Simulation summary

At the DFT (r2SCAN) level, the (11-20) surface of TaNb2VN4 (P-6m2) (7.2 Å film) (remark: doubtful) shows a magnetic moment per atom of 0.04 μB per atom. At the MS1 level, a two-dimensional crystal of diarsenic triselenide (P3̄m1, no. 164) (2 monolayers) shows an E_vac − E_VBM of 5.27 eV. According to optB88-vdW, a (112̄0)-oriented surface of TiTaCN (R3m, no. 160) (film 4.6 angstroms in thickness) has a D(E) averaged from about 0.2 eV below to about 0.2 eV above E_F of 0.511 states/eV per atom. At the r²SCAN+rVV10 level, neutral Tlᵢ in CsTlBr₂ (R3̄m, no. 166) (28-atom cell, μ_i = μ_i(pure element)) (remark: doubtful: it includes the strain energy of another functional's geometry) shows a formation enthalpy of 1.40 eV. At the SOGGA level, a (110) film of Hf5RuRh4 (about 9 Å thick, with Cu for the outermost Rh) shows a D(E) averaged from about 0.2 eV below to about 0.2 eV above E_F of 1.026 states/eV per atom. At the hybrid DFT (HSE06) level, a neutral Rh interstitial in Sr2RhPt3Si4 (P-4m2) (30-atom cell, from the pure elements) (remark: doubtful: it includes the strain energy of another functional's geometry) shows a formation enthalpy of 1.49 eV. According to hybrid DFT (HSE06), Rb₂CrF₅ (P4/mmm, no. 123) has a calculated width of the largest electronic gap close to E_F of 5.133 eV, a calculated HOMO-LUMO gap of 5.133 eV and a largest on-site spin moment of 2.559 μ_B. At the DFT (r2SCAN) level, Y2CuZnAs2O2 (P-4m2) shows a D(E) averaged from about 0.4 eV below to about 0.4 eV above E_F of 0.201 states/eV per atom.